Calculated properties

According to MACE-MPA-0 (machine-learned potential), CaPb2Te3 [Immm] has a lowest zone-center optical phonon frequency (negative if imaginary) of 38.95 cm⁻¹.

According to SevenNet-0 (machine-learned potential), Ti7Mo [P4/mmm] (remark: doubtful: it relaxed to a cell whose proportions differ from the given one's by over 8%) has a lowest zone-center optical phonon frequency (negative if imaginary) of 56.22 cm⁻¹.

According to HSE06, NbMoC2 [P-6m2] has a lowest zone-center optical phonon frequency (negative if imaginary) of 181.5 cm⁻¹.

At the MACE-MPA-0 (machine-learned potential) level, Pb2ZrHfO6 [P4mm] shows a lowest zone-center optical phonon frequency (negative if imaginary) of -57.20 cm⁻¹.